Compound	Case	Functional	Remark	Kinetic energy of the slab (at 1.3 fs) [eV]	Kinetic energy of the slab (at 11.6 fs) [eV]	Kinetic energy of the slab (at 22.3 fs) [eV]	Kinetic energy of the slab (at 33.1 fs) [eV]	Kinetic energy of the slab (at 44.1 fs) [eV]	Kinetic energy of the slab (at 55.1 fs) [eV]
Si(100)-(2×1), with one H on each dimer atom	one impact of a neutral 25 eV Xe atom, incident along the normal, on a line that passes 1.92 Å from Si 1.2 Å below the top and 0.14 Å from Si 2.5 Å below the top, slab at 0 K, depths below the host's highest atom, negative above it	r²SCAN molecular dynamics	one trajectory, not a mean	0.00	0.00	0.02	0.03	0.07	0.38